Computed values

r²SCAN ΔSCF on r²SCAN+rVV10 geometries gives an S atom (bonded to 4 Mo of the surface) of reacted SOCl2 (split into S (on Mo), O (on Mo) and 2 × Cl (on Mo)) on bare Mo(110) (coverage 0.89 per nm²) (remark: not checked against measurements; other products may be lower) a core-level S 2p3/2 binding-energy shift (relative to S bonded to O and 2 Cl in gaseous SOCl2, after adding the adsorbate-free surface's work function) of -8.16 eV, an initial-state part of the S 2p3/2 shift (relative to S bonded to O and 2 Cl in gaseous SOCl2, after adding the adsorbate-free surface's work function) of -4.41 eV and a final-state (screening) part of the S 2p3/2 shift (relative to S bonded to O and 2 Cl in gaseous SOCl2, after adding the adsorbate-free surface's work function) of -3.75 eV.